Calculated properties

Calculations on the (110) face of Al2AuSc3 in No. 123 (film thickness 7.2 Å) with DFT-PBEsol yield a density of states within about 0.2 eV of the Fermi level of 0.996 states/eV per atom. Experiment gives undoped Bi2Te3 (trigonal, R-3m) a band gap of 0.13 eV. With HSE06+D3(BJ), we obtain for the point defect Si_Te (6-fold site) in rhombohedral dibismuth tritelluride in No. 166 (1/21 substitution) (remark: doubtful: the k-mesh, or the interpolation on it, may be too coarse) a theoretical widest gap near the Fermi level of 0.606 eV. Calculations on the (100) face of NiCoSi4 in No. 59 (film thickness 7.5 Å) with DFT-PBEsol yield a density of states within about 0.2 eV of the Fermi level of 0.436 states/eV per atom. With EV93, we obtain for the (11-20) face of Al4PAsSb2 in No. 156 (film thickness 4.1 Å) an electron affinity of 3.29 eV. With DFT-PBEsol, we obtain for Rh4PtAl5 in P4/mmm a lowest optical phonon at the zone centre (negative if imaginary) of 57.76 cm⁻¹. With HSE06+D3(BJ), we obtain for the neutral point defect Mo_Te (site 3 of 3) in MoW3S5Te3 in No. 8 (24-atom simulation cell) (remark: doubtful) a theoretical widest gap near the Fermi level of 0.592 eV. With HSE12s, we obtain for the (11-20) surface of RbKAg2Te2 in P-3m1 (11.8 Å film) a theoretical band gap of 2.05 eV. Calculations on the neutral point defect Vac_Al in AlCu2Ta in No. 99 (32-atom simulation cell) with DFT-r2SCAN yield a mean outward shift of the defect site's first shell of neighbours of -0.040 Å and a largest shift of a host atom of 0.100 Å. Calculations on the (010) surface of Cs2AuCuSe2 in C2/m (5.4 Å film) with DFT-r2SCAN yield a surface energy of 0.22 J/m2. With HISS, we obtain for FeAgS2O8 in No. 12 (remark: not the ground state) a theoretical widest gap near the Fermi level of 3.477 eV, a theoretical gap between filled and empty levels of 3.477 eV and a largest spin moment on one atom of 4.297 μB. Calculations on LiYF4 in I41/a with BEEF-vdW (remark: doubtful: it includes the strain energy of another functional's geometry) yield a formation energy of -3.91 eV/atom. Calculations on a neutral Sb vacancy in LaPt5Sb in P-1 (42-atom cell, from the pure elements) with BEEF-vdW (remark: doubtful: it includes the strain energy of another functional's geometry) yield a formation energy of 2.47 eV. Calculations on the neutral point defect Al_i in AlIn5P2As4 in No. 8 (36-atom simulation cell) with DFT-r2SCAN yield a largest shift of a host atom of 0.171 Å. Calculations on the (100) face of CuAg2Au5 in No. 139 (film thickness 8.0 Å) with DFT-r2SCAN yield a mean distance to the nearest neighbour of 2.771 Å, a distance between the film's outermost nuclei of 6.211 Å and a shortest distance between two atoms of 2.672 Å. With DFT-r2SCAN, we obtain for the neutral point defect Hf_i in HfTe in No. 187 (36-atom simulation cell) a density of states within about 0.4 eV of the Fermi level of 0.313 states/eV per atom. Calculations on the (001) face of Cu2Co in No. 139 (film thickness 22.0 Å) with DFT-r2SCAN yield a work function of 4.55 eV. Calculations on the neutral point defect Vac_Ti (site 2 of 2) in ordered Zr0.25Ti0.75O2 in No. 115 (48-atom supercell, referenced to the pure elements) with SevenNet-l3i5 (machine-learned potential) yield a formation energy of 14.22 eV. Calculations on the (100) face of Sn2Nb in No. 139 (film thickness 9.1 Å) with DFT-PBEsol yield a work function of 4.36 eV. With r2SCAN+D3(BJ), we obtain for the (11-20) face of ScNa2O6I in No. 148 (film thickness 8.2 Å) an ionization energy of 6.52 eV. Calculations on the (10-10) face of AgW6 in No. 148 (film thickness 3.4 Å) with mTASK yield a work function of 4.14 eV. With HISS, we obtain for ordered Mg0.5Zn0.5Sc in No. 123 a density of states within about 0.2 eV of the Fermi level of 0.607 states/eV per atom. With r2SCAN+rVV10, we obtain for the neutral point defect Vac_Al (site 1 of 3) in Al3GaIn2P6 in No. 6 (24-atom simulation cell) (remark: doubtful: the moment doesn't fit the electron count, so bands are partly filled on this k-mesh) a theoretical widest gap near the Fermi level of 1.240 eV and a theoretical gap between filled and empty levels of 0.000 eV. Calculations on the point defect Sb_Pt in alpha-diplatinum silicide (doped with 6.25% antimony) with r2SCAN+SOC yield a density of states within about 0.4 eV of the Fermi level of 0.362 states/eV per atom. With DFT-HSE06, we obtain for the point defect W_Ta in MnTa3 in No. 223 (1/24 substitution) (remark: doubtful: it includes the strain energy of another functional's geometry) a substitution energy of -0.06 eV.